stannite Cu2CdSnS4 (I-42m) | PET-OMat-S+D3(BJ) (machine-learned potential) | cell volume per atom: 20.8 A^3/atom
MgZnO2 (P3m1) | MACE-MPA-0+D3(BJ) (machine-learned potential) | ΔH_f: -2.21 eV per atom
magnesium iridium oxide (MgIr4O8) (R3m) | MACE-MPA-0 (machine-learned potential) (remark: without LO-TO splitting) | highest phonon wavenumber at q = 0 (without LO–TO splitting): 531 cm⁻¹
intermetallic Co2NiCu2 (P3m1) | PET-OMat-S (machine-learned potential) | cell volume per atom: 11.2 A^3/atom
zinc cadmium tungsten nitride (ZnCd2WN4) (Pc), +1.5% equibiaxial strain in (001) | DFT-PBE | directionally averaged hole effective mass (harmonic mean): 1.294 m₀
indium zinc hydride (InZnH3) (Pm-3m) | DFT-r2SCAN | cell volume per atom: 11.2 A^3/atom
molybdenum selenide (MoSe2), ultrathin sheet | HSE06@PBE | calculated band-gap energy: 2.06 eV
cobalt palladium nickel silicide (CoPdNi2Si8) (Cm), under biaxial strain of +1.6% in the (010) plane, other dimensions fixed | DFT-PBEsol | DOS near E_F (about ±0.4 eV): 0.241 states/eV per atom | energy relative to the unstrained structure: 7.379 meV/atom | avg. in-plane stress (+ = tension): 5.437 GPa